{"compound": "(0001) surface of LaF₃", "system": "ligand transfer F* + B(CH3)3 → CH3* + BF(CH3)2, which hands CH3 to a top La atom (originally bonded to 9 F), 1.33 nm² cell", "method": "transition-state theory on ωB97M-V//r2SCAN+rVV10", "remark": "r2SCAN+rVV10 missed its lab check on barriers; a higher saddle may lie on the way; a lower path may exist; the barrier may be largely the molecule's release from another site; the products lie above the transition state; the saddle covers only a later part of the step", "log10 of the gas-surface reaction rate per open site in s⁻¹ at 1 Torr and 150 °C, gas phase as the initial state": -15.1, "log10 of the gas-surface reaction rate per open site in s⁻¹ at 1 Torr and 250 °C, gas phase as the initial state": -12.1, "log10 of the gas-surface reaction rate per open site in s⁻¹ at 1 Torr and 350 °C, gas phase as the initial state": -10.1, "log10 of the first-order rate constant in s⁻¹ for reaction of the adsorbed reactant at 150 °C": -9.8, "log10 of the first-order rate constant in s⁻¹ for reaction of the adsorbed reactant at 250 °C": -5.3, "log10 of the first-order rate constant in s⁻¹ for reaction of the adsorbed reactant at 350 °C": -2.2}